Task: estimate the HSE06 result for N-decorated O vacancy near the interface of amorphous HfO2 on amorphous InGaZn4O7 (6.7 Å deep in a-InGaZn4O7, measured from interface 1) (remark: one site in one model; a lower structure may be missing; includes a wider rearrangement of the stack; not checked against measurements).
Answer: Eb(N) at constant q = +2 (vs. free N atom, Eb > 0 means bound) 1.44 eV, E_bind of N (isolated-atom reference, positive = stable against loss of the atom), EF at the amorphous InGaZn4O7 VBM 2.68 eV and energy required to remove the N atom to a free atom, with the Fermi level at midgap of amorphous InGaZn4O7 1.45 eV

Task: estimate the r2SCAN result for N-decorated O vacancy near the interface of amorphous SiO2 on amorphous InGaZnO4 (3.3 Å deep in a-InGaZnO4, measured from interface 1) (remark: one site in one model; includes a wider rearrangement of the stack; a lower structure may be missing; the passivant doesn't stay bonded at the defect; an unsure charge correction; its depth differs with its charge; not checked against measurements).
Answer: E_bind of N (isolated-atom reference, positive = stable against loss of the atom), EF at the amorphous InGaZnO4 VBM 4.62 eV and energy required to remove the N atom to a free atom, with the Fermi level at midgap of amorphous InGaZnO4 3.11 eV